We ran r²SCAN+rVV10 on initially clean a-Al2O3 after O → 2 Br exchange at 5.4 O sites per nm² (in-plane supercell area: 1.11 nm2) (remark: a rebuilt layer, which a real surface needn't reach; one patch of a glass that a learned potential made; the slab may be too thin) and found that its highest occupied level of the slab's upper half (relative to vacuum) is -7.63 eV and its lowest unoccupied level of the slab's upper half (relative to vacuum) is -3.24 eV.
When an MFM capacitor at 0 V (ferroelectric: Pca21 Hf0.5Zr0.5O2 (001), both electrodes: Si-terminated CoSi2 (001)) (8 cation planes thick, ordered alloy, fluorite-type CoSi2 strained to fit the film, abrupt single-domain model, polarization counted from cubic fluorite, with 1/2 O added for each outermost cation at its top interface, polarized away from the top interface, planes counted from the interface that the polarization points away from) is calculated with r²SCAN+rVV10 (remark: not checked against measurements; the electrode is strained by up to 5.1%), the out-of-plane polar cation-anion offset in cation plane 7 is 0.24 Å.
When one Ar atom in a-Y2Si2O7 (lowest-energy site in one cell, centered 2.48 Å from the nearest atom of the pristine glass, shortest contact Ar–O 2.78 Å) is calculated with r²SCAN on r²SCAN+rVV10 geometries (remark: not checked against measurements; a learned potential made the glass), the solution energy (from the free gas, negative if bound) is 0.75 eV.
We ran r²SCAN on HSE06 geometries on Ni on B's site in BN (space group F-43m) (charge +1, spin 1, about Cs symmetry, nucleus: B with 4 N at 1.55 to 1.57 Å, 2.58 Å from the atom with the most spin) and found that its quadrupole coupling eQVzz/h of ¹¹B is -0.31 MHz and its net spin on the atom (in its Voronoi cell) is -0.003 electrons.
We ran B3LYP-D4/C-PCM on the first transition state in the aqueous cleavage of the Si-Si bond of SiH(SiH3)(OH)-SiH3 (a cluster model of silicon) by HF with H3O⁺ (3 further explicit waters, etchant at 1 mol/L, its parts already together, associative path; at this point: Si-F forms and H transfer) and found that its Si-Si distance (bond to the leaving group) is 2.420 Å, its magnitude of the imaginary frequency is 145 cm-1, its Si-F distance (forming bond) is 2.008 Å and its angle between the forming bond and the bond to the leaving group is 177 degrees.
When an O atom (bonded to 1 In and 3 Ga; 2.92 Å from the defect) at an O vacancy holding one H (charge +1; as H on metal; the missing O was bonded to 3 Ga; nearest metals Ga at 2.0 Å, Ga at 2.1 Å, Ga at 2.2 Å, In at 3.5 Å and In at 3.7 Å) in amorphous InGaO_x (In/Ga = 1/5) is calculated with HSE06 on r²SCAN geometries (remark: such values missed their lab check; a learned potential made the glass; the sign means little, as η is near 1), the quadrupole coupling C_Q of ¹⁷O is 2.65 MHz.
We ran HSE06 ΔSCF on an O atom (bonded to 1 In at 2.02 Å and 2 Hf at 2.05 to 2.17 Å; 2.3 Å from the defect's centre; 0.3 Å into the amorphous In3GaZn2O8 from the interface) at an O vacancy (charge +2; 0.7 Å into the amorphous In3GaZn2O8 from the interface) in a stack of HfO2 on In3GaZn2O8 (both amorphous) (remark: atoms' shifts narrowly missed their lab check; one small model of the interface) and found that its core-level O 1s binding-energy shift (relative to the mean line inside the amorphous In3GaZn2O8 without the defect) is 0.24 eV.
We ran LAK with a full core hole on r²SCAN geometries on an O atom (neighbours Ga at 1.90 Å (which has 4 O), Zn at 1.98 Å (4 O), Zn at 2.05 Å (4 O), Zn at 2.10 Å (4 O); 1.75 Å from the defect) at an O vacancy (charge +2; the missing O was bonded to 2 Ga and 2 Zn; nearest metals Ga at 1.8 Å, Zn at 2.3 Å, Zn at 2.6 Å, Ga at 2.6 Å and Zn at 3.0 Å) in amorphous GaZnO_x (Ga/Zn = 2/1) (broadened by 1 eV, energy scale aligned to the experimental peak of ZnO) (remark: not checked against measurements; a learned potential made the glass; includes a lasting rearrangement of the glass) and found that its peak cross-section of the O K-edge absorption (1st of 3 peaks) is 0.98 Mb, its peak cross-section of the O K-edge absorption (2nd of 3 peaks) is 0.97 Mb and its peak cross-section of the O K-edge absorption (3rd of 3 peaks) is 0.50 Mb.
We ran PBEsol on r²SCAN geometries on a K substitutional in Mo (space group Im-3m) (remark: not checked against measurements) and found that its solution energy (against bulk K) is 6.18 eV.
When a regular Si-N bond near the interface of nitrided SiO2 on the polar faces of 4H-SiC (0.3 Å into the amorphous SiO2 from interface 1, the Si face, (0001), of 4H-SiC against nitrided SiO2, total charge 0, reaction: Si-N + NH3 → Si-NH2 + H-N) is calculated with HISS (remark: one path at one site in one model; not checked against measurements), the reaction energy (final less initial state) is 2.45 eV.
We ran HSE06 ΔSCF on r²SCAN+rVV10 geometries on a surface Ge atom (bonded to 3 Ge, and to N of the adsorbate; 0.4 Å below the adsorbate-free surface's top heavy atom) beside the adsorbed product of the step SiH(NMe2)3 → SiH(NMe2)2* + NMe2* on bare Ge(100), with buckled dimers (p(2×2)) (coverage 0.78 per nm²) (remark: its lab check passed, but had no case like this; a 3p hole stands in for the 3d one; the product may have lower forms) and found that its core-level Ge 3d5/2 binding energy (from the vacuum level of the adsorbate-free surface, calibrated to one measured line) is 33.81 eV and its core-level Ge 3d5/2 binding-energy shift (relative to the substrate's own line) is -0.01 eV.
We ran DFT-PBEsol on atomic oxygen adsorbed on the (111) surface of Co (space group Fm-3m) (surface: vicinal (332) (unreconstructed), step: B (close-packed, triangular microfacet), terrace width: 11.3 Å, coverage: 1 O/7.3 Å of step, site: mid-terrace fcc hollow, coordination: 3 Co_terrace) (remark: converged only to about 0.04 eV) and found that its change in the work function from the clean surface's is 0.12 eV.
We ran r²SCAN+rVV10 on a top Pd atom (originally bonded to 4 Cl) carrying 1 PEt3 on α-PdCl2(110) surface (in-plane supercell area: 1.55 nm2) and found that its Bader charge of the Pd atom is 0.47 e, its total Bader charge of the ligands is 0.63 e, its outward displacement of the Pd atom is 1.07 Å, its length of the Pd atom's shortest bond to the surface is 2.34 Å and its number of the Pd atom's remaining bonds to the surface is 3.
When adsorbed SiH3SiH2 on CoSi(100) (mixed Co/Si termination, Cl precoverage 8.5 nm⁻²) (periodic surface cell of 1.17 square nanometres) is calculated with rev-vdW-DF2 (remark: this method missed its lab check on clean surfaces; the surface itself rearranges; the layer rearranges into a higher form than its reference, and a lower one may exist), the formation energy (against SiH4(g) and H2(g)) is 0.47 eV and the change in adsorption energy from the clean surface (positive if weaker) is 2.90 eV.
When Al on Si's site next to C on Si's site in β-Si3N4 (space group P63/m) (net spin 1 μB at charge -2 and 0 μB at charge -3) is calculated with hybrid DFT (HSE06) (remark: the pair isn't bound at some charges), the mass-weighted displacement ΔQ between the charge states (-2/-3) is 2.34 amu^½ Å and the largest displacement of an atom between the charge states (-2/-3) is 0.40 Å.
We ran DFT (r2SCAN) on an O atom (bonded to 2 Ga and 1 Zn; 3.32 Å from the defect) at an O vacancy holding one H (charge +1; as H on metal; the missing O was bonded to 1 In, 2 Ga and 1 Zn; nearest metals Ga at 1.8 Å, Zn at 2.2 Å, In at 2.4 Å, Ga at 3.1 Å and Zn at 3.5 Å) in a-InGaZnO (In:Ga:Zn = 2:3:1) (remark: not checked against measurements; a learned potential made the glass; includes a lasting rearrangement of the glass; without the cell's charged background, about 0.2 eV higher per unit of positive charge; with the core hole its sign may differ) and found that its initial-state O 1s binding-energy shift (relative to its element's mean in the defect-free film) is 0.32 eV and its initial-state O 1s binding-energy shift (relative to the same atom without the defect) is 0.22 eV.